First-principles data

At the evGW0@r2SCAN level, rhombohedral platinum disulphide (PtS<sub>2</sub>) in R-3m shows a calculated E<sub>g</sub> of 1.69 eV. Experimentally, PtS2 (P-3m1) has a band gap of 0.95 eV.
According to r2SCAN+D3(BJ), the (10-10) surface of CdCN2 in R-3m (5.1 Å film) has an E<sub>surf</sub> of 1.21 J/m².
According to mBEEF, the (10-10) surface of Ta2RuN3 in P-62m (17.7 Å film) (remark: doubtful: it includes the strain energy of another functional's geometry) has an E<sub>surf</sub> of 2.82 J/m².
According to MS2, ZrTiGe in Ima2 has a N(E) within ~0.4 eV of E<sub>F</sub> of 0.644 states/eV per atom.
According to r2SCAN, BaGe3 in I4/mmm has a N(E) within ~0.4 eV of E<sub>F</sub> of 0.405 states/eV per atom, a polycrystalline shear modulus in the Voigt-Reuss-Hill approximation of 33.11 GPa, an aggregate Young's modulus Y (VRH) of 81.24 GPa, a C11 of 79.87 GPa, a C12 of 35.52 GPa and a C13 of 26.68 GPa.
At the SOGGA level, orthorhombic Ga<sub>2</sub>In<sub>2</sub>IrSr in Pmma shows a N(E) within ~0.4 eV of E<sub>F</sub> of 0.295 states/eV per atom.
At the r2SCAN level, substitutional Sb on the Te site (Sb<sub>Te</sub>) (site 2 of 2) in monoclinic Ga<sub>2</sub>Ag<sub>2</sub>SeTe<sub>3</sub> in C2 (1 in 12) shows an energy of substitution of 1.19 eV.
At the HSE06 level, the (001) surface of SmRhO3 in Pnma (5.3 Å film) shows a net magnetization of 1.00 Bohr magnetons per atom.
According to PET-OMat-S (machine-learned potential), orthorhombic Pt<sub>2</sub>NiCo<sub>2</sub> in Amm2 has a bulk elastic modulus of 180 GPa.
According to r2SCAN, substitutional In on the Ge site (In<sub>Ge</sub>) (next to 4 Ge) in orthorhombic Ge<sub>3</sub>Si in Pmm2 (1 in 24) has a cell length a of 3.944 Å, a length of lattice vector b of 6.577 Å, a c of 6.891 Å, a mean dopant–neighbour distance over the 4 closest atoms of 2.577 Å and a change in average atomic volume of 1.386 %.
At the vdW-DF-cx level, the tetragonal YLa<sub>2</sub>Mg (100) surface in I-4m2 (7.4 Å film) shows a work function of 2.25 eV.
At the r2SCAN level, Pb substituting for Cu (site 1 of 2) in Cu3AsS4 in I-42m (1 in 15) shows an energy of substitution of 1.07 eV.